First-principles data

| Formula | Space group | System | Theory | Remark | Result |
|---|---|---|---|---|---|
| dissociation of adsorbed CH3OH into adsorbed CH2OH and H on CH2CHCHCH2-precovered Ru(0001) (2.0 CH2CHCHCH2 per nm²) | - | supercell area of 1.02 nm² | harmonic transition-state theory on rev-vdW-DF2 | this method missed its lab check on clean surfaces' barriers; any barrier to entering the layer is left out | log10 of the reaction probability per collision from the gas (300 °C, if the layer doesn't block it) -4.5 |
| second saddle point on the path by which water cleaves the Si–O bond of the SiO2 model compound Si(OH)2F-OSiH3 in aqueous solution | - | 6 further explicit waters, in pure water, associative path; at this point: H transfer | ωB97M-V/SMD//B3LYP-D4 | - | Si-O Wiberg bond order (bond to the leaving group) 0.69; intrinsic atomic orbital charge on the central Si 1.92 e; intrinsic atomic orbital charge on the leaving O -1.02 e |
| monoclinic zirconium(IV) oxide | - | (Ta_Zr + N_O) complex, charge -1, at a 4-fold site of O, C1 symmetry, atom: the defect's N, with 1 Ta, 3 Zr and 1 O as neighbours | DFT (r2SCAN) | - | single-atom (Einstein) wavenumber (stiffest axis, with all other atoms held) 641 cm-1; single-atom (Einstein) wavenumber (middle axis, with all other atoms held) 531 cm-1; single-atom (Einstein) wavenumber (softest axis, with all other atoms held) 477 cm-1 |
| Mg-substituted perovskite BaZrO3 (1 Mg on Ba sites per 8 formula units) | - | stress-free, space group Amm2 | r2SCAN+rVV10 | not checked against measurements | effective coordination number of Mg 5; largest displacement of Mg from its ideal site 1.16 Å; mean bond length of Zr 2.102 Å; shortest bond of Zr 2.034 Å; effective coordination number of Zr 5.9; largest displacement of Zr from its ideal site 0.14 Å |
| wurtzite AlN | P63mc | vacancy of Al next to a vacancy of N, net spin 1 μB at charge -1 and 0 μB at charge -2 | DD-r2SCAN | - | mass-weighted displacement ΔQ between the charge states (-1/-2) 2.23 amu^½ Å; largest displacement of an atom between the charge states (-1/-2) 0.30 Å |
| bare GaN(10-10) | - | F atom (in C5HF6O2; bonded to C, and to Ga of the surface) of reacted hexafluoroacetylacetone (enol) (split into C5HF6O2 (on Ga and N) and H (on N)), coverage 1.01 per nm² | PBEsol ΔSCF on r2SCAN+rVV10 geometries | its lab check passed, but had no case like this; other products may be lower | core-level F 1s binding energy (from the vacuum level of the adsorbate-free surface, calibrated to one measured line) 692.51 eV |
| K atom occupying an Ti site in amorphous Ru50Ti50 | - | averaged over sites | DFT (r2SCAN) | a learned potential made the glass | Bader charge of K 0.48 e; Bader volume of K 13.7 Å³; magnetic moment of K 0 μB; distance from K to its nearest atom 2.47 Å |
| gas-phase dissociative ionization e⁻ + SeH(NEt2) → SeH⁺ + NEt2 + 2 e⁻ | - | - | PBE0-D3(BJ)//ωB97X-D3(BJ) | not checked against measurements | thermochemical threshold energy at 0 K 11.71 eV |
| Al2O3 on GaN(0001) | - | Ga atom (bonded to 1 O at 1.89 Å and 3 N at 1.95 to 1.96 Å; 2.3 Å from the defect's centre; 0.7 Å into the GaN from the interface at the Ga face (0001) of GaN) at interstitial H (charge +1; 2.2 Å into the GaN from the interface at the Ga face (0001) of GaN) in a stack | hybrid DFT (HSE06) | one small model of the interface; the glass has partly ordered | intrinsic-atomic-orbital (IAO) charge of Ga (ground state) 0.96 e |
| gas-phase dissociation Co(CO)2(NO)(NMe3) → Co(CO)2(NMe3) + NO | - | - | ωB97M-V//ωB97X-D3(BJ) | not checked against measurements; spin-contaminated | bond dissociation energy at 0 K 1.83 eV |
| amorphous InGaZnO_x (In/Ga/Zn molar ratio 4/1/1) | - | O atom (bonded to 4 In; 3.80 Å from the defect) at interstitial H (charge -1; as H on metal; nearest metals Zn at 1.7 Å, In at 1.8 Å, Ga at 2.8 Å, In at 3.3 Å and In at 3.4 Å) | LAK on r2SCAN geometries | such values missed their lab check; a learned potential made the glass; usually not the lowest form at this charge | quadrupole coupling C_Q of ¹⁷O -1.91 MHz |
| bare (0001)-oriented slab of hexagonal La2O3 | - | O atom (in C5H7O2; bonded to C, and to 2 La of the surface) of reacted acetylacetone (enol) (split into C5H7O2 (on La) and H (on O)), coverage = 0.83/nm2 | r2SCAN ΔSCF on r2SCAN+rVV10 geometries | its lab check passed, but had no case like this; the substrate's O line converged slowly; other products may be lower | initial-state part of the O 1s shift (relative to the substrate's own line) 2.00 eV |
| BN | F-43m | C on N's site next to Mg on B's site, in its lowest form at each charge | DFT (r2SCAN) | one charge would lose its carrier to a band; not checked against measurements | transition level above valence band (+1/0) -0.39 eV; pressure coefficient of the transition level's height above the valence band (+1/0) -5 meV/GPa; pressure coefficient of the transition level's depth below the conduction band (+1/0) 8 meV/GPa |
| Al vacancy in the near-interface region of SiO2 on polar-face Al0.25Ga0.75N | - | 5.8 Å into the Al0.25Ga0.75N from interface 1, the metal face, (0001), of Al0.25Ga0.75N against SiO2, site bonded to 4 N | HISS | one site in one model; not converged with the cell's size; an unsure charge correction; the same calculation in HSE06 missed its lab check | effective correlation energy U (charge -2) 0.47 eV |
| P-4m2 phase of GaAlAs2 with cadmium substituted for 3.12% of its gallium atoms (3.4×10²⁰ dopants per cm³) | - | chemically ordered alloy, periodic neutral impurities, r2SCAN lattice of the undoped host, spin-orbit coupling neglected | TASK on r2SCAN geometries | the same calculation in HSE06 missed its lab check | optical effective mass along c (undoped host with as many holes in rigid bands) 0.460 m_e; optical effective mass perpendicular to c (undoped host with as many holes in rigid bands) 0.466 m_e |
| gas-phase dissociative ionization e⁻ + Co(CO)2(NO)(PMe3) → Co(CO)2(PMe3) + NO⁺ + 2 e⁻ | - | - | r2SCAN-D4//ωB97X-D3(BJ) | not checked against measurements | thermochemical threshold energy at 0 K 12.52 eV |